alpha-quartz SiO2 (space group P3221), Br on O's site, net spin 0 μB at charge +1 and 1 μB at charge 0 by HISS (remark: one vibration describes it poorly; such values missed their lab check) → Huang Rhys factor (charge +1, from the geometry of charge 0) 63, effective phonon energy (charge +1, along the +1/0 configuration coordinate) 50 meV, effective phonon energy (charge 0, along the +1/0 configuration coordinate) 48 meV, emission width at 0 K (hole capture at charge 0) 0.70 eV
monoclinic HfO2 (space group P21/c), O self-interstitial, net spin 0 μB at charge 0 and 1 μB at charge -1 by HISS (remark: a lower electronic state was found; one charge is never the lowest (negative U); one vibration describes it poorly; such values missed their lab check) → Huang Rhys factor (charge 0, from the geometry of charge -1) 87, effective phonon energy (charge 0, along the 0/-1 configuration coordinate) 38 meV, effective phonon energy (charge -1, along the 0/-1 configuration coordinate) 27 meV